Relaxed structures from a DFT study of these cases:
- MoO2Cl2 adsorbed on a full inhibitor layer of octylphosphonic acid (bound by OctPO3H2 → PC8H18O3* + ½ H2; 5.9 per nm²) on bare Mo(110)
- the reaction MoO2Cl2 → MoOCl2* + O* at a full inhibitor layer of octylphosphonic acid (bound by OctPO3H2 → PC8H18O3* + ½ H2; 5.9 per nm²) on bare Mo(110)
- the reaction [C8H18O3P]* + MoO2Cl2 → Cl* + [C8H18O3P]MoO2Cl* at a full inhibitor layer of octylphosphonic acid (bound by OctPO3H2 → PC8H18O3* + ½ H2; 5.9 per nm²) on bare Mo(110)
- the reaction MoO2Cl2 → MoO2Cl* + Cl* at a full inhibitor layer of octylphosphonic acid (bound by OctPO3H2 → PC8H18O3* + ½ H2; 5.9 per nm²) on bare Mo(110)
- MoO2Cl2 adsorbed on a full inhibitor layer of octylphosphonic acid (bound by OctPO3H2 → PC8H18O3* + ½ H2; 5.9 per nm²), less one molecule per cell, on bare Mo(110)
- the reaction [C8H17O3P]H* + MoO2Cl2 → [C8H17O3P]MoOCl2(OH)* at a full inhibitor layer of octylphosphonic acid (bound by OctPO3H2 → PC8H18O3* + ½ H2; 5.9 per nm²), less one molecule per cell, on bare Mo(110)
- the reaction MoO2Cl2 → MoO2Cl2* (between the inhibitors) at a full inhibitor layer of octylphosphonic acid (bound by OctPO3H2 → PC8H18O3* + ½ H2; 5.9 per nm²), less one molecule per cell, on bare Mo(110)

They can include metastable forms and reference structures, such as a clean host or a free molecule. Learned potentials proposed many of the starting structures, and made any amorphous part.

A slab (C64Cl2H144Mo89O26P8), relaxed in r2SCAN+rVV10 with the first 44 atoms held:
333
Lattice="12.9631 0 0 -6.1003 11.8623 0 0 0 35" pbc="T T F"
Mo 6.482 0 6
Mo 9.15 0.539 6
Mo 11.819 1.078 6
Mo 1.525 1.618 6
Mo 4.194 2.157 6
Mo 6.863 2.696 6
Mo 9.532 3.235 6
Mo -0.762 3.774 6
Mo 1.906 4.314 6
Mo 4.575 4.853 6
Mo 7.244 5.392 6
Mo -3.05 5.931 6
Mo -0.381 6.47 6
Mo 2.288 7.01 6
Mo 4.957 7.549 6
Mo 7.625 8.088 6
Mo -2.669 8.627 6
Mo 0 9.166 6
Mo 2.669 9.706 6
Mo 5.338 10.245 6
Mo -4.957 10.784 6
Mo -2.288 11.323 6
Mo 0 0 8.223
Mo 2.669 0.539 8.223
Mo 5.338 1.078 8.223
Mo 8.007 1.618 8.223
Mo 10.676 2.157 8.223
Mo 0.381 2.696 8.223
Mo 3.05 3.235 8.223
Mo 5.719 3.774 8.223
Mo 8.388 4.314 8.223
Mo -1.906 4.853 8.223
Mo 0.763 5.392 8.223
Mo 3.431 5.931 8.223
Mo 6.1 6.47 8.223
Mo 8.769 7.01 8.223
Mo -1.525 7.549 8.223
Mo 1.144 8.088 8.223
Mo 3.813 8.627 8.223
Mo 6.482 9.166 8.223
Mo -3.813 9.706 8.223
Mo -1.144 10.245 8.223
Mo 1.525 10.784 8.223
Mo 4.194 11.323 8.223
Mo 7.234 5.376 10.443
Mo -0.4 6.466 10.44
Mo 4.954 7.557 10.449
Mo 7.628 8.096 10.436
Mo -2.661 8.631 10.416
Mo 2.673 9.716 10.434
Mo 0.386 11.859 10.427
Mo 9.16 0.531 10.454
Mo 11.812 1.081 10.454
Mo 1.541 1.627 10.482
Mo 4.188 2.164 10.517
Mo 6.866 2.685 10.452
Mo 9.535 3.253 10.457
Mo -0.771 3.76 10.453
Mo 1.89 4.32 10.477
Mo 4.553 4.835 10.478
Mo 9.904 5.925 10.458
Mo 2.289 6.994 10.453
Mo 0.018 9.183 10.455
Mo 5.347 10.246 10.458
Mo -4.952 10.793 10.469
Mo -2.278 11.359 10.473
Mo 8.025 1.634 12.531
Mo 6.07 6.471 12.49
Mo -3.817 9.695 12.502
Mo 5.416 0.991 12.629
Mo 0.361 2.636 12.648
Mo 8.275 4.336 12.625
Mo 0.655 5.4 12.596
Mo 8.853 7.022 12.59
Mo -1.628 7.581 12.552
Mo 1.165 8.1 12.559
Mo 3.832 8.611 12.559
Mo -1.054 10.24 12.559
Mo 4.187 11.278 12.644
Mo -6.087 11.84 12.568
Mo 10.624 2.172 12.653
Mo 2.973 3.264 12.686
Mo 5.79 3.784 12.696
Mo -1.895 4.896 12.688
Mo 3.475 5.959 12.718
Mo 6.512 9.15 12.71
Mo 1.54 10.811 12.672
Mo 2.703 0.531 12.751
O -1.433 8.913 14.319
O 8.459 5.783 14.369
O 6.39 7.591 14.434
O -3.596 10.85 14.445
O 3.188 1.984 14.489
O 3.025 4.823 14.496
O 3.913 7.417 14.508
O 6.861 10.588 14.487
O 10.634 2.256 14.723
O 5.291 3.489 14.715
O 0.964 8.248 14.721
O 0.205 2.201 14.788
O -2.183 4.987 14.796
O 0.6 5.344 14.755
O 4.136 11.074 14.835
O 1.632 11.204 14.787
O 5.432 0.994 14.895
P 4.555 2.213 15.216
H 7.916 2.477 15.234
H 7.733 8.271 15.176
P -4.798 10.4 15.294
H 5.279 5.002 15.401
P 5.188 7.246 15.358
P -0.408 8.452 15.371
H 2.095 8.805 15.441
P 1.875 4.961 15.51
P 9.444 5.289 15.484
H -0.444 6.302 15.456
H 11.254 0.009 15.624
P 11.858 2.07 15.603
H 1.25 2.919 15.637
P 2.845 10.822 15.635
H 6.861 1.359 15.683
O 8.309 8.89 15.694
O 7.626 1.923 15.997
O 5.328 5.823 15.971
O -0.828 7.082 15.968
O 8.811 4.056 16.123
O 2.711 9.327 16.051
O 11.761 0.644 16.231
O 1.715 3.595 16.234
H -3.053 7.443 16.431
H 5.313 9.316 16.364
H -0.114 10.556 16.4
H 2.7 6.957 16.522
H 1.404 0.402 16.736
H -0.529 4.067 16.73
C -0.51 9.591 16.734
C 9.547 6.494 16.808
C 5.206 8.312 16.785
H 3.904 3.574 16.949
C 2.096 6.119 16.86
H -1.591 9.731 16.86
C -4.887 11.199 16.88
C 4.388 2.599 16.952
C -1.025 3.145 17.025
H 1.087 6.516 16.999
H 9.509 0.713 17.12
H 8.499 6.631 17.085
H 7.016 11.133 17.131
H 4.193 8.28 17.179
C 2.94 11.604 17.246
H 5.415 2.799 17.265
H 10.909 3.403 17.25
H 1.908 11.775 17.567
H 2.743 1.414 17.687
Mo 8.127 2.962 17.74
H 6.921 7.27 17.662
H -1.592 5.895 17.823
C 6.203 8.044 17.927
H 1.196 9.01 17.924
C 3.745 1.708 18.002
C 0.112 9.097 18.038
H -4.088 9.517 17.991
C -4.082 10.61 18.04
H -3.039 10.927 17.989
H 4.341 0.799 18.119
H 0.673 2.279 18.064
C -2.65 6.038 18.052
H 6.778 8.955 18.104
H 4.727 10.674 18.063
H 3.639 5.377 18.196
C 2.557 5.536 18.192
C -0.384 2.495 18.253
H 2.097 4.556 18.318
H -0.261 8.09 18.251
C 3.676 10.817 18.34
H 12.089 1.535 18.438
H 9.925 5.074 18.382
H 3.234 9.82 18.423
O 9.529 2.588 18.544
Cl 7.087 4.793 18.711
H -2.317 7.971 18.982
H 0.141 11.024 18.999
Cl 6.743 1.611 19.094
H 5.077 6.635 19.094
C -2.798 7.013 19.216
C 5.506 7.633 19.221
C -0.214 10.011 19.208
C 3.686 2.48 19.331
H 4.495 3.217 19.336
H 1.061 6.592 19.311
H 2.622 7.388 19.316
H -1.304 10.085 19.314
H 1.418 0.301 19.406
H 2.755 3.052 19.364
H 0.033 4.289 19.392
C 2.14 6.404 19.371
H 9.101 7.234 19.353
H 4.671 8.315 19.412
H 7.194 10.799 19.355
C -4.703 11.069 19.357
C -0.52 3.347 19.506
H -1.571 3.62 19.629
H 10.241 0.594 19.669
C 3.602 11.504 19.702
H 2.56 11.763 19.917
H 7.316 7.038 20.222
H -1.157 6.262 20.402
C 6.427 7.638 20.434
H 1.467 9.406 20.403
H 4.638 0.963 20.529
C -2.237 6.435 20.511
C 0.381 9.512 20.514
C 3.8 1.663 20.609
H 6.776 8.662 20.617
H -4.083 9.392 20.552
H 5.194 10.377 20.633
C -4.047 10.485 20.598
H -2.985 10.752 20.612
H 1.035 2.469 20.726
H 1.93 4.776 20.744
H -2.682 5.444 20.666
H 3.524 5.491 20.74
C 2.457 5.737 20.699
H 0.002 8.502 20.718
H 2.9 1.062 20.758
H -0.488 1.603 20.759
C -0.053 2.612 20.756
C 4.147 10.642 20.832
H 3.599 9.69 20.863
H 5.466 6.057 21.522
H 0.545 11.394 21.55
H 4.878 3.202 21.649
C 5.764 7.099 21.694
C -2.5 7.28 21.75
H -2.026 8.265 21.65
C 0.079 10.412 21.704
C 4.004 2.56 21.824
H -3.577 7.474 21.822
H -1.002 10.597 21.754
H 1.394 0.206 21.901
H 3.146 3.235 21.926
C 2.077 6.569 21.912
H 1.004 6.796 21.878
H 2.587 7.54 21.867
H 4.841 7.659 21.89
H 7.203 10.676 21.89
C -4.702 10.972 21.885
C -0.44 3.319 22.047
H -0.07 4.352 22.028
H -1.534 3.394 22.096
H 10.767 0.353 22.212
C 4.043 11.31 22.197
H 3.012 11.652 22.352
H 7.551 6.544 22.758
C 6.658 7.16 22.926
H 5.088 1.167 23.048
H -0.946 6.45 22.997
C -2.031 6.61 23.037
H 1.618 9.61 22.981
C 0.54 9.81 23.024
C 4.191 1.792 23.123
H -2.475 5.608 23.102
H 7.017 8.189 23.066
C -4.023 10.454 23.144
H -2.95 10.684 23.097
H 3.47 5.599 23.228
C 2.411 5.88 23.227
H 0.062 8.831 23.153
H -4.09 9.363 23.172
H 5.472 10.036 23.19
H 3.35 1.101 23.261
H -0.262 1.572 23.291
C 0.077 2.616 23.293
H 1.175 2.573 23.258
H 1.852 4.938 23.296
H 3.816 9.493 23.325
C 4.446 10.393 23.344
H 5.588 5.678 24.05
H 0.764 11.635 24.136
H 5.134 3.388 24.21
C 5.959 6.698 24.197
H -1.945 8.395 24.239
C 0.234 10.68 24.235
H -0.834 10.93 24.236
C 4.295 2.695 24.346
C -2.386 7.393 24.294
H -3.47 7.545 24.318
H 1.598 0.266 24.401
H 3.396 3.319 24.406
C 2.112 6.735 24.45
H 1.053 7.019 24.442
H 5.074 7.323 24.362
H 2.668 7.677 24.371
C -4.605 11.037 24.424
H 7.279 10.843 24.45
H -1.455 3.288 24.64
C -0.36 3.285 24.589
H -0.06 4.339 24.57
H 11.084 0.073 24.74
C 4.337 11.049 24.713
H 3.314 11.419 24.852
H 7.72 6.084 25.306
C 6.855 6.742 25.426
H 5.388 1.333 25.634
C 4.47 1.925 25.647
H -0.863 6.565 25.606
C -1.947 6.704 25.578
H 7.232 7.753 25.599
H 1.663 9.758 25.585
C 0.601 10.016 25.555
H -2.403 5.714 25.667
H 0.036 9.09 25.695
C -3.952 10.489 25.685
H -2.873 10.668 25.677
H 3.637 1.234 25.806
C 0.213 2.608 25.827
H 1.307 2.611 25.803
H 3.513 5.778 25.798
C 2.453 6.044 25.761
H -4.1 9.41 25.77
H 5.732 9.75 25.752
H -0.109 1.565 25.889
H 1.88 5.12 25.879
H 4.055 9.227 25.858
C 4.704 10.107 25.852
H 6.321 6.43 26.326
H 0.39 10.667 26.406
H 4.515 2.594 26.509
H -2.231 7.283 26.46
H 2.237 6.682 26.621
H -4.36 10.955 26.585
H -0.102 3.11 26.745
H 4.613 10.593 26.825
